{"formula": "non-crystalline SiO2", "case": "one H2O molecule, solute at rest in its lowest-energy site in one amorphous cell, centred 2.82 Å from the nearest atom of the solute-free host, minimum solute–host separation r(H–O) = 2.39 Å", "xc": "r2SCAN+rVV10", "remark": "a learned potential made the glass", "harmonic vibrational frequency of the guest's 7th highest mode with the glass atoms frozen [1/cm]": 130, "harmonic vibrational frequency of the guest's 8th highest mode with the glass atoms frozen [1/cm]": 120, "harmonic vibrational frequency of the guest's 9th highest mode with the glass atoms frozen [1/cm]": 80}